Simulation summary

PBE0-D3(BJ)//ωB97X-D3(BJ) gives the gas-phase dissociative ionization e⁻ + NbO(OH)(OiPr)2 → NbO(OH)(OiPr)⁺ + OiPr + 2 e⁻ (remark: not checked against measurements) a thermodynamic threshold (T = 0 K) of 11.77 eV.
ωB97M-V//ωB97X-D3(BJ) predicts that the gas-phase dissociative electron attachment e⁻ + SbMe2(NHtBu) → SbMe(NHtBu)⁻ + CH3 (remark: not checked against measurements) has a thermodynamic threshold (T = 0 K) of 1.53 eV.
CCSD(T)//ωB97X-D3(BJ) predicts that the gas-phase dissociative electron attachment e⁻ + NbCl4(SMe) → NbCl3(SMe)⁻ + Cl (remark: not checked against measurements; some of this molecule's thresholds have a large triples correction) has a thermodynamic threshold (T = 0 K) of 0.85 eV.
ωB97M-V//ωB97X-D3(BJ) predicts that the gas-phase dissociative ionization e⁻ + MnCp(CO)2(OH2) → MnCp(CO)2 + H2O⁺ + 2 e⁻ (remark: not checked against measurements; the double hybrid and the other functionals disagree; a ground state's spin is unsure) has a thermodynamic threshold (T = 0 K) of 13.02 eV.
r²SCAN-D4//ωB97X-D3(BJ) gives the gas-phase ion-pair formation e⁻ + HfCl3(hmds) → HfCl3⁻ + hmds⁺ (rearranged) + e⁻ (hmds: bis(trimethylsilyl)amido) (remark: not checked against measurements) a thermodynamic threshold (T = 0 K) of 9.46 eV.
B2GP-PLYP-D3(BJ)//ωB97X-D3(BJ) gives the gas-phase dissociative electron attachment e⁻ + PdCl2(cod) → PdCl2⁻ + cod (cod: 1,5-cyclooctadiene) (remark: not checked against measurements) a thermodynamic threshold (T = 0 K) of -1.01 eV.
PBE0-D3(BJ)//ωB97X-D3(BJ) gives Pt(OH)(acac) + e⁻ → Pt(OH) + acac⁻ (gas-phase DEA) (acac: acetylacetonato) (remark: not checked against measurements) a thermodynamic threshold (T = 0 K) of 0.78 eV.
CCSD(T)//ωB97X-D3(BJ) gives the gas-phase ion-pair formation e⁻ + Si(OH)(OEt)2 → Si(OH)(OEt)⁺ + OEt⁻ + e⁻ (remark: not checked against measurements) a thermodynamic threshold (T = 0 K) of 9.90 eV.
ωB97M-V//ωB97X-D3(BJ) predicts that the gas-phase dissociative ionization e⁻ + Ti(CH2tBu)Cl3 → Ti(CH2tBu)Cl2⁺ (rearranged) + Cl + 2 e⁻ (remark: not checked against measurements) has a thermodynamic threshold (T = 0 K) of 11.19 eV.
CCSD(T)//ωB97X-D3(BJ) predicts that the polar dissociation of an isolated Fe(CO)3(N2) molecule to Fe(CO)3⁻ and N2⁺ by electron impact (remark: not checked against measurements; some of this molecule's thresholds have a large triples correction; spin-contaminated; a ground state's spin is unsure) has a thermodynamic threshold (T = 0 K) of 14.60 eV.
CCSD(T)//ωB97X-D3(BJ) gives the gas-phase dissociative electron attachment e⁻ + FeCpCl → FeCp⁻ + Cl (remark: not checked against measurements) a thermodynamic threshold (T = 0 K) of 3.98 eV.
B2GP-PLYP-D3(BJ)//ωB97X-D3(BJ) gives e + Sb(NCO)3 → NCO + Sb(NCO)2+ + 2e (dissociative ionization, gas phase) (remark: not checked against measurements) a thermodynamic threshold (T = 0 K) of 11.44 eV.
r²SCAN-D4//ωB97X-D3(BJ) gives the gas-phase ion-pair formation e⁻ + SiI(NMe2) → SiI⁻ + NMe2⁺ (rearranged) + e⁻ (remark: not checked against measurements) a thermodynamic threshold (T = 0 K) of 8.03 eV.
r²SCAN-D4//ωB97X-D3(BJ) predicts that the gas-phase dissociative ionization e⁻ + ZrH(vinyl)3 → ZrH(vinyl)2⁺ + C2H3 + 2 e⁻ (remark: not checked against measurements) has a thermodynamic threshold (T = 0 K) of 9.44 eV.
CCSD(T)//ωB97X-D3(BJ) predicts that the gas-phase dissociative electron attachment e⁻ + InMe2(NMe3) → InMe(NMe3) + CH3⁻ (remark: not checked against measurements) has a thermodynamic threshold (T = 0 K) of 1.23 eV.
ωB97M-V//ωB97X-D3(BJ) gives the gas-phase ion-pair formation e⁻ + NbF4(OtBu) → NbF4⁻ + OtBu⁺ (rearranged) + e⁻ (remark: not checked against measurements; far from the other functionals) a thermodynamic threshold (T = 0 K) of 8.20 eV.
PBE0-D3(BJ)//ωB97X-D3(BJ) gives the gas-phase dissociative ionization e⁻ + Zr(NH2)2(NMe2)2 → Zr(NH2)2(NMe2) + NMe2⁺ (rearranged) + 2 e⁻ (remark: not checked against measurements) a thermodynamic threshold (T = 0 K) of 9.45 eV.
r²SCAN-D4//ωB97X-D3(BJ) predicts that the gas-phase ion-pair formation e⁻ + Ti(NH2)(NMe2) → Ti(NH2)⁻ + NMe2⁺ (rearranged) + e⁻ (remark: not checked against measurements; a structure keeps a stray imaginary mode) has a thermodynamic threshold (T = 0 K) of 9.00 eV.
CCSD(T)//ωB97X-D3(BJ) gives the gas-phase dissociative ionization e⁻ + TiCl4(NCMe) → TiCl4⁺ + MeCN + 2 e⁻ (NCMe: acetonitrile) (remark: not checked against measurements; some of this molecule's thresholds have a large triples correction) a thermodynamic threshold (T = 0 K) of 11.78 eV.
ωB97M-V//ωB97X-D3(BJ) predicts that the gas-phase dissociative ionization e⁻ + Fe(dmbd)(CO)3 → Fe(dmbd)(CO)2⁺ + CO + 2 e⁻ (dmbd: 2,3-dimethylbutadiene) (remark: not checked against measurements; far from the other functionals; the double hybrid and the other functionals disagree; a ground state's spin is unsure) has a thermodynamic threshold (T = 0 K) of 8.05 eV.
PBE0-D3(BJ)//ωB97X-D3(BJ) gives the gas-phase dissociative ionization e⁻ + Ti(NH2)3(NMe2) → Ti(NH2)3 + NMe2⁺ (rearranged) + 2 e⁻ (remark: not checked against measurements) a thermodynamic threshold (T = 0 K) of 8.96 eV.
PBE0-D3(BJ)//ωB97X-D3(BJ) predicts that the gas-phase dissociative electron attachment e⁻ + LaCp2Br → LaCp2 + Br⁻ (remark: not checked against measurements) has a thermodynamic threshold (T = 0 K) of 1.45 eV.
B2GP-PLYP-D3(BJ)//ωB97X-D3(BJ) gives the gas-phase dissociative ionization e⁻ + SiCl3(NMe2) → SiCl3 + NMe2⁺ (rearranged) + 2 e⁻ (remark: not checked against measurements) a thermodynamic threshold (T = 0 K) of 9.89 eV.
CCSD(T)//ωB97X-D3(BJ) gives the gas-phase dissociative electron attachment e⁻ + ScCl2(OSiMe3) → ScCl(OSiMe3) + Cl⁻ (remark: not checked against measurements) a thermodynamic threshold (T = 0 K) of 1.81 eV.